Computed values

RPA, on RPBE's structures gives the (103) surface of Ni2Pd [I4/mmm, #139] a RPA adsorption energy of H of -0.41 eV.
RPA, on RPBE's structures predicts that the (112) surface of Pd5InSi [P4/mmm, #123] (sites: 1) has a RPA adsorption energy of H of -0.46 eV, a RPA adsorption energy of S of -1.01 eV and a RPA adsorption energy of H relative to that of S of 0.55 eV.
the study of adsorption in the RPA (on RPBE's orbitals and r²SCAN's structures) predicts that the (110) surface of thortveitite-type cadmium pyrovanadate (sites: 1) has a RPA adsorption energy of H of 0.20 eV.
RPA, on RPBE's structures gives the (101) surface of FeAl [P4/mmm] (sites: 1) a RPA adsorption energy of H of -0.33 eV.
RPA, on RPBE's structures predicts that the (100) surface of ScRhSb [F-43m, #216] has a RPA adsorption energy of H of -0.14 eV.
RPA, on RPBE's structures gives the (001) surface of Fe3Pt4Al [Pmmm, #47] a RPA adsorption energy of H of -0.41 eV.
RPA, on RPBE's structures gives the (10-14) surface of ZrTaC2 [R-3m, #166] (sites: 1) a RPA adsorption energy of H of 0.08 eV.
RPA, on RPBE's structures predicts that the (001) surface of Ir2ZnB2 [I4/mmm, #139] (sites: 1) has a RPA adsorption energy of H of -0.83 eV.
RPA, on RPBE's structures gives the (110) surface of Nb3W5 [Im-3m, #229] (sites: 1) a RPA adsorption energy of H of -0.95 eV, an adsorption energy of OH in the random phase approximation of -1.81 eV and an E_ads(H) − E_ads(OH) (RPA) of 0.85 eV.
RPA, on RPBE's structures gives the (100) surface of TiNb5C4 [C2/m, #12] (sites: 1) a RPA adsorption energy of H of -1.03 eV.
RPA, on RPBE's structures gives the (100) surface of Nd3ZnN [Pm-3m, #221] (sites: 1) a RPA adsorption energy of H of -0.84 eV.
RPA, on RPBE's structures gives the (001) surface of ε1-copper germanide [Pmmn, #59] (sites: 1) a RPA adsorption energy of H of -0.29 eV, a RPA adsorption energy of S of -1.14 eV and a RPA adsorption energy of H relative to that of S of 0.85 eV.
RPA, on RPBE's structures gives the (110) surface of strontium magnesium tungstate [I4/m, #87] (sites: 1) a RPA adsorption energy of H of 0.84 eV.
RPA, on RPBE's structures predicts that the (110) surface of Co2MnAl [Fm-3m] (sites: 1) has a RPA adsorption energy of H of -1.06 eV.
RPA, on RPBE's structures predicts that the (10-11) surface of AlB2-type hafnium diboride [P6/mmm, #191] (sites: 1) has a RPA adsorption energy of H of -0.90 eV.
RPA, on RPBE's structures gives the (0001) surface of Nb2Ni3Ga [P63/mmc] (sites: 1) a RPA adsorption energy of H of -0.58 eV.
RPA, on RPBE's structures predicts that the (100) surface of rock-salt titanium monocarbide [Fm-3m, #225] (sites: 1) has a RPA adsorption energy of H of -0.36 eV.
RPA, on RPBE's structures gives the (001) surface of Ti2Pd9Bi [P4/mmm, #123] a RPA adsorption energy of H of -0.50 eV.
RPA, on RPBE's structures predicts that the (001) surface of Pt2Al [Pnma, #62] has a RPA adsorption energy of H of -0.42 eV.
RPA, on RPBE's structures gives the (001) surface of CaRu2Ge2 [I4/mmm, #139] a RPA adsorption energy of H of -0.10 eV.
RPA, on RPBE's structures predicts that the (111) surface of Pt6CuSn [Fm-3m, #225] has a RPA adsorption energy of H of -0.55 eV, an adsorption energy of CO in the random phase approximation of -1.49 eV and an E_ads(H) − E_ads(CO) (RPA) of 0.95 eV.
RPA, on RPBE's structures predicts that the (112) surface of Ca2MgPd2 [Immm, #71] has a RPA adsorption energy of H of -0.39 eV, an adsorption energy of CO in the random phase approximation of -0.43 eV and an E_ads(H) − E_ads(CO) (RPA) of 0.04 eV.
RPA, on RPBE's structures predicts that the (111) surface of L12 PdCu3 [Pm-3m, #221] has a RPA adsorption energy of H of -0.29 eV, an adsorption energy of CO in the random phase approximation of -0.92 eV and an E_ads(H) − E_ads(CO) (RPA) of 0.62 eV.
RPA, on RPBE's structures predicts that the (001) surface of Zr2SiAs3 [P-4m2, #115] (sites: 1) has a RPA adsorption energy of H of -0.33 eV.
RPA, on RPBE's structures gives the (10-10) surface of Sc3Mg2Pd3 [P6_3/mcm, #193] a RPA adsorption energy of H of -0.25 eV, an adsorption energy of CO in the random phase approximation of -0.49 eV and an E_ads(H) − E_ads(CO) (RPA) of 0.24 eV.
RPA, on RPBE's structures gives the (10-10) surface of NiAs-type palladium monotelluride (sites: 1) a RPA adsorption energy of H of 0.29 eV, a RPA adsorption energy of S of 0.59 eV and a RPA adsorption energy of H relative to that of S of -0.29 eV.
RPA, on RPBE's structures gives the (001) surface of TiTaN [P4/nmm] (sites: 1) a RPA adsorption energy of H of 0.42 eV, an adsorption energy of OH in the random phase approximation of -0.76 eV and an E_ads(H) − E_ads(OH) (RPA) of 1.18 eV.
RPA, on RPBE's structures gives the (111) surface of LuPd3 [Pm-3m, #221] a RPA adsorption energy of H of -0.79 eV.
RPA, on RPBE's structures predicts that the (20-1) surface of Ti4N [C2/m, #12] (sites: 1) has a RPA adsorption energy of H of -1.16 eV.
the study of adsorption in the RPA (on RPBE's orbitals and r²SCAN+rVV10's structures) gives the (110) surface of chalcopyrite ZGP (sites: 1) a RPA adsorption energy of H of -0.07 eV.
RPA, on RPBE's structures predicts that the (100) surface of MgCd2O3 [Cmc2_1, #36] (sites: 1) has a RPA adsorption energy of H of -0.12 eV.
RPA, on RPBE's structures gives the (0001) surface of tricopper silicide [P6_3/mmc, #194] (sites: 1) a RPA adsorption energy of H of -0.16 eV.